First-principles data

We ran GGA-PBEsol on C₄H₁₄F₂CoN₂O₆ in #14 and found that its theoretical density is 1.987 g/cm³, its mean nearest-neighbour (NN) spacing is 1.138 Å, its a-axis length is 9.331 Å, its unit-cell edge length b is 6.203 Å, its c is 9.234 Å and its interaxial angle β in the conventional cell is 117.7 °.
When ZrIr7 in Fm-3m (+1% uniaxial strain along [110]) is calculated with r²SCAN, the theoretical density is 19.95 g/cm³, the mean nearest-neighbour (NN) spacing is 2.758 Å, the distance from zirconium to the closest atom in its first coordination shell is 2.758 Å, the longest Zr bond length in the first coordination shell is 2.788 Å and the mean strain normal to the load axis is -0.237 %.
We ran r2SCAN+D3(BJ) on Br2 Mn1 in #12 and found that its theoretical density is 4.475 g/cm³, its mean nearest-neighbour (NN) spacing is 2.679 Å, its a-axis length is 6.645 Å, its unit-cell edge length b is 3.836 Å, its c is 6.253 Å and its interaxial angle β in the conventional cell is 90.15 °. Experiment gives Br2 Mn1 (CdI2 type, P-3m1) a density of 4.385 g/cm³ (298 K, pycnometry in toluene).
When Ce2 Fe1 Ru1 Si2 in #115 is calculated with GGA-PBEsol, the theoretical density is 7.410 g/cm³, the mean nearest-neighbour (NN) spacing is 2.570 Å, the a-axis length is 4.085 Å, the c is 6.625 Å and the average distance from the Fe site to its 4 nearest neighbors is 2.388 Å.
When Ge2 Nb1 Si2 Ti1 in #22 is calculated with r²SCAN, the theoretical density is 6.263 g/cm³, the mean nearest-neighbour (NN) spacing is 2.588 Å, the a-axis length is 4.889 Å, the unit-cell edge length b is 8.485 Å, the c is 8.748 Å and the average distance from the Nb site to its 10 nearest neighbors is 2.746 Å.
We ran GGA-PBEsol on Fe2 Mn2 Pd3 in #160 (remark: not the ground state) and found that its theoretical density is 9.481 g/cm³, its mean nearest-neighbour (NN) spacing is 2.580 Å, its a-axis length is 2.718 Å, its c is 44.41 Å and its average distance from the Mn site to its 12 nearest neighbors is 2.660 Å.
When In2 Pd1 in #140 is calculated with r²SCAN, the theoretical density is 9.074 g/cm³, the mean nearest-neighbour (NN) spacing is 2.832 Å, the a-axis length is 6.568 Å, the c is 5.702 Å and the average distance from the Pd site to its 10 nearest neighbors is 2.836 Å.
We ran r²SCAN on La1 Na1 O6 Zr2 in #123 and found that its theoretical density is 5.246 g/cm³, its mean nearest-neighbour (NN) spacing is 2.216 Å, its a-axis length is 4.088 Å, its c is 8.338 Å and its average distance from the Zr site to its 6 nearest neighbors is 2.073 Å.
When IrCo2PtSi4 in Pmmm is calculated with r²SCAN, the theoretical density is 10.46 g/cm³, the mean nearest-neighbour (NN) spacing is 2.522 Å, the a-axis length is 3.296 Å, the unit-cell edge length b is 3.853 Å, the c is 7.720 Å and the average distance from the Pt site to its 14 nearest neighbors is 2.706 Å.
We ran r²SCAN on Al2 C5 Hf3 N1 Y1 in #1 and found that its theoretical density is 8.125 g/cm³, its mean nearest-neighbour (NN) spacing is 2.097 Å, its a-axis length is 5.643 Å, its unit-cell edge length b is 5.723 Å, its c is 5.933 Å and its average distance from the Al site to its 6 nearest neighbors is 2.409 Å.
We ran r²SCAN on Ga3 Ni4 Ti1 in #139 and found that its theoretical density is 8.375 g/cm³, its mean nearest-neighbour (NN) spacing is 2.502 Å, its a-axis length is 4.121 Å, its c is 11.48 Å and its average Ga-site bond length (first coordination sphere) is 2.638 Å.
We ran r2SCAN+rVV10 on Ga2SeTe2 in R3m and found that its theoretical density is 6.154 g/cm³, its mean nearest-neighbour (NN) spacing is 2.695 Å, its a-axis length is 3.872 Å, its c is 59.07 Å and its average distance from the Ga site to its 6 nearest neighbors is 2.768 Å.